Calculated properties

When selenium substituting for sulfur (site 3 of 3) in AgHg2BS4 in Pmn2_1 (1 out of 16) is calculated with DFT-r2SCAN, the computed maximum bandgap in the neighbourhood of the Fermi energy is 0.937 eV and the computed gap between the highest occupied and lowest unoccupied levels is 0.937 eV.